DFT results

When CaLaPt4 (F-43m) is calculated with r2SCAN, the unscreened plasma energy of free electrons is 4.44 eV, the lowest plasmon is 11.93 eV, the plasmonic quality −ε1/ε2 at 633 nm is 0.07, the sunlight absorbed by an opaque piece is 41 %, the daylight through a 10 nm film is 27 % and the mean interband ε2 from 800 to 2500 nm is 35.